First-principles data

| Crystal | Symmetry | System | Method | Remark | Result |
|---|---|---|---|---|---|
| tetragonal BaRhAl4Si2 | P4/mmm, No. 123 | - | hybrid DFT (HSE06) | - | volume 18.9 Å³ per atom |
| H4GeNCl3 | R3 | at 1 GPa | DFT (LDA) | without LO-TO splitting | highest zone-center phonon frequency 3242 cm⁻¹ |
| trigonal GaAl3N4 | P3m1, No. 156 | - | DFT (r2SCAN) | - | lowest optical phonon at the zone centre (negative if imaginary) 139.0 cm⁻¹; mean lattice thermal conductivity at 300 K 161.1 W/(m K); lattice thermal conductivity across the c axis at 300 K 197.1 W/(m K); lattice thermal conductivity along the c axis at 300 K 89.09 W/(m K); mean lattice thermal conductivity at 300 K with a single isotope of each element 167.4 W/(m K) |
| TaNbSn | I4mm | - | rVV10 | - | density of states within about 0.2 eV of the Fermi level 0.493 states/eV per atom; mean Fermi velocity 4.464 10⁵ m/s |
| orthorhombic Mn2OsSi | Pmmm, No. 47 | +2.4% equibiaxial strain in (100) | DFT (r2SCAN) | doubtful: the run may have ended in a false, metastable or unconverged electronic or spin state; without LO-TO splitting | highest zone-center phonon frequency 327 cm⁻¹ |
| triclinic Hg4C4PN7 | P1, No. 1 | - | DFT (LDA) | - | mean electron effective mass 0.69 electron masses |
| trigonal MgCd3Hg2Te6 | P3m1, No. 156 | +3.6% strain along [1-100], no Poisson relaxation | TPSSh | - | calculated band gap 0.67 eV |
| tetragonal Zr2Si | I4/mcm, No. 140 | -0.8% equibiaxial strain in (001) | DFT (PBEsol) | - | density of states within about 0.2 eV of the Fermi level 0.532 states/eV per atom; energy relative to the unstrained cell 2.071 meV/atom; mean in-plane stress, positive in tension -2.050 GPa |
| W4TaN5 | P-6m2 | - | DFT (PBEsol) | - | resistivity at 300 K 44.8 μΩ cm |
| monoclinic Be2Si2P3As | C2, No. 5 | - | PBEsol0 | - | calculated band gap 2.30 eV |
| triclinic HgZn4TeS4 | P1, No. 1 | - | DFT (PBEsol) | - | highest zone-centre vibration of the computed cell 317.7 cm⁻¹; energy of mixing from HgZn4S5 and HgZn4Te5 in the I-4 structure 22.11 meV/atom; hole mass (harmonic mean over directions) 0.288 m_e |
| tetragonal Zr3In2Si | P4/mmm, No. 123 | - | DFT (LDA) | - | volume 19.4 Å³ per atom |